DFT results

Q: What does HSE06 hybrid DFT give for a complex of a tantalum-for-hafnium substitution and a lanthanum-for-hafnium substitution in ferroelectric orthorhombic HfO2 (remark: some electrons of La_Hf–Ta_Hf(-5) may be the host's own; La_Hf–Ta_Hf(-5) may not be converged)?
A: The net spin moment at charge -5 is 1 μB.